## Cu2Rh (space group I4/mmm, no. 139)
PBEsol results
heat of formation: 0.08 eV atom⁻¹

## Ti2LaBaO5 (space group P4/mmm, no. 123)
HSE06 results
N(E) within ~0.2 eV of E_F: 0.301 states/eV per atom

## HfS2 (hafnium(IV) sulfide) (space group Pa-3, no. 205)
r²SCAN+D3(BJ) results
volumetric mass density: 6.584 g/cm3
mean nearest-neighbour (NN) spacing: 2.559 angstrom
cell parameter a: 6.255 angstrom
smallest separation between any hafnium atom and another atom: 2.559 angstrom
measured: HfS2 (hexagonal, P-3m1): density 6.03 g/cm³ (theoretical density)

## β-tellurium(VI) oxide, ε_biax = -0.8% in the (10-10) plane
r2SCAN results
static dielectric constant κ: 12.5

## ZnCs2F4 (space group I4/mmm, no. 139)
PBEsol results
conduction-band effective mass: 0.45 mₑ

## NbHfCN (space group R3m)
r2SCAN results
softest optical mode frequency at q = 0 (negative if unstable): 132.9 cm⁻¹

## PtBa3O4 (space group I4/mmm, no. 139), ε_biax = +0.5% in the (001) plane
LDA results
remark: without LO-TO splitting
top zone-centre optical mode: 641 cm⁻¹

## Mg2TiO4 (dimagnesium titanate) (space group C2/m, no. 12), in the unit cell of Mg2HfO4
HSE06 results
calculated minimum direct band gap: 4.144 eV

## tetragonal KN3 (space group I4/mcm), -1% uniaxial strain along [100]
MS1 results
strain-induced change in total energy: 0.354 meV/atom
uniaxial stress (+ tensile, − compressive): -0.382 GPa

## NbTaAs2 (space group Pc, no. 7)
r²SCAN+rVV10 results
remark: doubtful: it includes the strain energy of another functional's geometry
heat of formation: -0.72 eV atom⁻¹

## AlCuPdRh (space group F-43m, no. 216), at 3 GPa
PBEsol results
remark: without LO-TO splitting
top zone-centre optical mode: 299 cm⁻¹

## Al3Co4Si (space group P4/mmm, no. 123)
PET-OMat-S (machine-learned potential) results
softest optical mode frequency at q = 0 (negative if unstable): 118.5 cm⁻¹